Calculated properties

formula  system  theory  remark  result
Ru(0001)-(2×2) with 0.25 ML of O in hcp sites  Cl atom (bonded to Zr) of intact adsorbed ZrCl4, 0.99 nm⁻² coverage  r2SCAN ΔSCF on r2SCAN+rVV10 geometries  its lab check passed, but had no case like this  Cl 2p3/2 core-electron binding energy (CEBE) from E$_F$ on a scale anchored to one measured line 198.43 eV
α-Al$_2$O$_3$ (0001) (hydroxylated, bridging OH: 15.3 nm⁻²)  Cl atom (in Cl3Zr; bonded to Zr; accepting an H bond from O; Cl-Zr 2.42 Å; one of 2 alike) of the adsorbed product of the step O-H* + ZrCl4 → O-ZrCl3* + HCl, 0.73 nm⁻² coverage  PBEsol ΔSCF on r2SCAN+rVV10 geometries  its lab check passed, but had no case like this; the product may have lower forms  Cl 2p3/2 core ionization energy (relative to the vacuum level of the surface with no adsorbate, calibrated using one experimental peak) 202.82 eV
pristine ($\bar{1}$11) facet of m-HfO$_2$  Cl atom (bonded to 2 Hf of the surface) of the adsorbed product of the step MoO2Cl2 → MoO2Cl* + Cl*, 0.76 nm⁻² coverage  r2SCAN ΔSCF on r2SCAN+rVV10 geometries  its lab check passed, but had no case like this; the product may have lower forms  Cl 2p3/2 core ionization energy (relative to the vacuum level of the surface with no adsorbate, calibrated using one experimental peak) 203.46 eV
clean (100) surface of silicon with p(2×2) ordering of buckled dimers  Cl atom (bonded to Si of the surface; 1.6 Å above the adsorbate-free surface's top heavy atom) of reacted InCl3 (split into In (on Si) and 3 × Cl (on Si)), 0.85 nm⁻² coverage  r2SCAN ΔSCF on r2SCAN+rVV10 geometries  its lab check passed, but had no case like this; other products may be lower  Cl 2p3/2 core ionization energy (relative to the vacuum level of the surface with no adsorbate, calibrated using one experimental peak) 203.74 eV
amorphous SiO$_2$ with a surface OH density of 4.1 nm⁻²  Cl atom (in AlCl; bonded to Al) of the adsorbed product of the step O-H* + O-AlMeCl* → (O)2AlCl* + CH4 (earlier: AlMe2Cl monomer binds at O-H and loses Me as CH4), 0.69 nm⁻² coverage  HSE06 ΔSCF on r2SCAN+rVV10 geometries  its lab check passed, but had no case like this; one small patch, and a learned potential made the glass; the surface is metastable, as it has a lower form; the product may have lower forms  Cl 2p3/2 core ionization energy (relative to the vacuum level of the surface with no adsorbate, calibrated using one experimental peak) 204.93 eV